Ru_3/hydroxylated α-Al2O3(0001) with 15.3 μ-OH per nm², most stable flat-lying geometry by r²SCAN+rVV10 → shortest intracluster Ru–Ru distance 2.18 Å, d_min(O_surf) 2.20 Å, net atomic charge summed over the cluster, Bader method 0.04 e, net spin magnetization of the cluster by Hirshfeld partitioning 1.9 μ_B, adhesion energy from a single-point free-cluster reference at the supported geometry (positive if bound) 2.05 eV
Ru_6 cluster on monolayer WS2, energetically best mounded or standing shape by r²SCAN+rVV10 (remark: its magnetic state differs between methods) → shortest intracluster Ru–Ru distance 2.48 Å, d_min(S_surf) 2.19 Å, net atomic charge summed over the cluster, Bader method 0.85 e, net spin magnetization of the cluster by Hirshfeld partitioning 9.3 μ_B, adhesion energy from a single-point free-cluster reference at the supported geometry (positive if bound) 5.75 eV
Ru_3 cluster adsorbed on Rh(111), most stable flat-lying geometry by DFT (PBEsol) (remark: its magnetic state differs between methods) → shortest intracluster Ru–Ru distance 2.43 Å, d_min(Rh_surf) 2.48 Å, net atomic charge summed over the cluster, Bader method 0.39 e, net spin magnetization of the cluster by Hirshfeld partitioning 0.0 μ_B, adhesion energy from a single-point free-cluster reference at the supported geometry (positive if bound) 9.74 eV
Ru_4 cluster adsorbed on Ta(110), most stable flat-lying geometry by r²SCAN+rVV10 → shortest intracluster Ru–Ru distance 2.81 Å, d_min(Ta_surf) 2.40 Å, net atomic charge summed over the cluster, Bader method -3.34 e, net spin magnetization of the cluster by Hirshfeld partitioning 0.0 μ_B, adhesion energy from a single-point free-cluster reference at the supported geometry (positive if bound) 22.64 eV
a 4-atom Ru cluster on bare GaN(10-10), lowest heaped or upright form by r²SCAN+rVV10 → shortest intracluster Ru–Ru distance 2.24 Å, d_min(N_surf) 2.16 Å, net atomic charge summed over the cluster, Bader method 0.47 e, net spin magnetization of the cluster by Hirshfeld partitioning 6.1 μ_B, adhesion energy from a single-point free-cluster reference at the supported geometry (positive if bound) 7.29 eV
a 2-atom Ru cluster on Ru(0001), with a quarter layer of O in hcp hollows (2×2), lowest form found, including any reaction with the surface by r²SCAN+rVV10 (remark: it reacts with the surface, and a lower structure may well be missing; the slab's magnetism may be an artefact) → shortest intracluster Ru–Ru distance 2.44 Å, d_min(O_surf) 1.90 Å, net atomic charge summed over the cluster, Bader method 0.86 e, net spin magnetization of the cluster by Hirshfeld partitioning 1.0 μ_B, adhesion energy from a single-point free-cluster reference at the supported geometry (positive if bound) 7.71 eV
MgO(100)-supported Ru_2 cluster (bare support), most stable flat-lying geometry by r²SCAN+rVV10 → shortest intracluster Ru–Ru distance 2.26 Å, d_min(O_surf) 2.13 Å, net atomic charge summed over the cluster, Bader method -0.31 e, net spin magnetization of the cluster by Hirshfeld partitioning 5.6 μ_B, adhesion energy from a single-point free-cluster reference at the supported geometry (positive if bound) 2.43 eV
Ru cluster of 6 atoms on θ-TaN(0001) with the next N layer fully replaced by NH, energetically best mounded or standing shape by DFT (PBEsol) (remark: an idealized termination) → shortest intracluster Ru–Ru distance 2.22 Å, d_min(N_surf) 2.14 Å, net atomic charge summed over the cluster, Bader method 0.65 e, net spin magnetization of the cluster by Hirshfeld partitioning 0.6 μ_B, adhesion energy from a single-point free-cluster reference at the supported geometry (positive if bound) 3.79 eV